Compound & System & Theory & Remark & Elastic constant C44 [GPa] & Elastic constant C55 [GPa] & Elastic constant C66 [GPa] \\
\hline
polar orthorhombic Hf0.5Zr0.5O2 (space group 29) with cation-site Ca at 3.12% and compensating O vacancies on 1.56% of the O sublattice & biaxially strained (-3%) (001) film, one Zr16Hf15CaO63 special quasi-random supercell, monodomain state, direction 1 the long axis and direction 3 the polar axis, with P measured from fluorite & LDA & not checked against measurements & 88 & 97 & 141 \\
Al-doped ferroelectric orthorhombic HfO2 (Pca2_1) with 12.5% of the cations substituted, the dopants clustered on neighboring sites and charge-compensating vacancies on 3.12% of the O sites & σ = 0, Hf28Al4O62 simulation cell, monodomain, direction 1 = longest axis, direction 3 = +P defined from the fluorite structure & r2SCAN+rVV10 & not checked against measurements & 92 & 65 & 120 \\